First-principles data

Crystal & Space group & System & Theory & Nearest-neighbor distance averaged over all atoms [angstrom] & Average distance from the Hf site to its 4 nearest neighbors [angstrom] \\
\hline
HfRhAs & F-43m, cubic & using the TiRhAs cell parameters & DFT-r2SCAN & 2.538 & 2.538 \\